w-AlN, Al_i, charge-state-specific ground-state geometry / DFT (r2SCAN) (remark: not checked against measurements) / lowest principal value of the elastic dipole (positive if it expands the crystal) (charge +1, Fermi level at the valence band top) 8.1 eV / middle principal value of the elastic dipole (positive if it expands the crystal) (charge +1, Fermi level at the valence band top) 15.6 eV / highest principal value of the elastic dipole (positive if it expands the crystal) (charge +1, Fermi level at the valence band top) 43.1 eV
C-type Y2O3, Al_Y–v_Y center, lowest-energy structure on the migration pathway / hybrid DFT (HSE06) (remark: a rival form or path lies close; not checked against measurements) / lowest principal value of the elastic dipole (positive if it expands the crystal) (charge -3, Fermi level at the valence band top) -6.2 eV / middle principal value of the elastic dipole (positive if it expands the crystal) (charge -3, Fermi level at the valence band top) 4.5 eV / highest principal value of the elastic dipole (positive if it expands the crystal) (charge -3, Fermi level at the valence band top) 16.5 eV
cubic In2O3, Cu_i, lowest-energy structure on the migration pathway / hybrid DFT (HSE06) (remark: a rival form or path lies close; the supercell may bias an open shell's anisotropy; not checked against measurements) / lowest principal value of the elastic dipole (positive if it expands the crystal) (charge +2, Fermi level at the valence band top) 3.5 eV / middle principal value of the elastic dipole (positive if it expands the crystal) (charge +2, Fermi level at the valence band top) 8.8 eV / highest principal value of the elastic dipole (positive if it expands the crystal) (charge +2, Fermi level at the valence band top) 13.6 eV
gallium(III) nitride, Tc atom occupying a Ga lattice site, in its lowest form at each charge / DFT (r2SCAN) (remark: not checked against measurements) / lowest principal value of the elastic dipole (positive if it expands the crystal) (charge 0) 3.0 eV / middle principal value of the elastic dipole (positive if it expands the crystal) (charge 0) 5.7 eV / highest principal value of the elastic dipole (positive if it expands the crystal) (charge 0) 5.7 eV
4H-SiC, P_Si–F_i center, charge-state-specific ground-state geometry / DD-r2SCAN (remark: the pair may not be bound; not checked against measurements) / lowest principal value of the elastic dipole (positive if it expands the crystal) (charge +2, Fermi level at the valence band top) 4.9 eV / middle principal value of the elastic dipole (positive if it expands the crystal) (charge +2, Fermi level at the valence band top) 5.3 eV / highest principal value of the elastic dipole (positive if it expands the crystal) (charge +2, Fermi level at the valence band top) 22.5 eV
diamond cubic Si (Fd-3m), In_Si, charge-state-specific ground-state geometry / hybrid DFT (HSE06) / lowest principal value of the elastic dipole (positive if it expands the crystal) (charge 0) 2.5 eV / middle principal value of the elastic dipole (positive if it expands the crystal) (charge 0) 9.7 eV / highest principal value of the elastic dipole (positive if it expands the crystal) (charge 0) 9.7 eV
InGaZnO4 (P2/m), Li_Zn–N_O center, cation-ordered structure, lowest-energy configuration for each charge state / hybrid DFT (HSE06) (remark: the supercell may bias an open shell's anisotropy; not checked against measurements) / lowest principal value of the elastic dipole (positive if it expands the crystal) (charge -1, Fermi level at the valence band top) -2.9 eV / middle principal value of the elastic dipole (positive if it expands the crystal) (charge -1, Fermi level at the valence band top) 0.1 eV / highest principal value of the elastic dipole (positive if it expands the crystal) (charge -1, Fermi level at the valence band top) 1.7 eV
zinc blende InP, Ti_In–v_In center, lowest-energy structure on the migration pathway / hybrid DFT (HSE06) (remark: the same calculation in r2SCAN missed its lab check) / lowest principal value of the elastic dipole (positive if it expands the crystal) (charge -2, Fermi level at the valence band top) -11.2 eV / middle principal value of the elastic dipole (positive if it expands the crystal) (charge -2, Fermi level at the valence band top) -10.3 eV / highest principal value of the elastic dipole (positive if it expands the crystal) (charge -2, Fermi level at the valence band top) -10.2 eV
α-quartz SiO2 (P3221), interstitial Fe, in its lowest form at each charge / DFT (r2SCAN) (remark: the supercell may bias an open shell's anisotropy; not checked against measurements) / lowest principal value of the elastic dipole (positive if it expands the crystal) (charge +1, Fermi level at the valence band top) 1.6 eV / middle principal value of the elastic dipole (positive if it expands the crystal) (charge +1, Fermi level at the valence band top) 1.8 eV / highest principal value of the elastic dipole (positive if it expands the crystal) (charge +1, Fermi level at the valence band top) 4.7 eV
diamond (C), As_C–N_C center, charge-state-specific ground-state geometry / DD-r2SCAN / lowest principal value of the elastic dipole (positive if it expands the crystal) (charge 0) 9.8 eV / middle principal value of the elastic dipole (positive if it expands the crystal) (charge 0) 32.5 eV / highest principal value of the elastic dipole (positive if it expands the crystal) (charge 0) 66.2 eV
monoclinic HfO2, F_O–N_i center, charge-state-specific ground-state geometry / hybrid DFT (HSE06) (remark: the pair may not be bound; not checked against measurements) / lowest principal value of the elastic dipole (positive if it expands the crystal) (charge +2, Fermi level at the valence band top) -2.8 eV / middle principal value of the elastic dipole (positive if it expands the crystal) (charge +2, Fermi level at the valence band top) 8.4 eV / highest principal value of the elastic dipole (positive if it expands the crystal) (charge +2, Fermi level at the valence band top) 13.1 eV
monoclinic ZrO2 (P21/c), F_i–H_i center, charge-state-specific ground-state geometry / DFT (r2SCAN) (remark: not checked against measurements) / lowest principal value of the elastic dipole (positive if it expands the crystal) (charge 0) 0.2 eV / middle principal value of the elastic dipole (positive if it expands the crystal) (charge 0) 7.0 eV / highest principal value of the elastic dipole (positive if it expands the crystal) (charge 0) 9.4 eV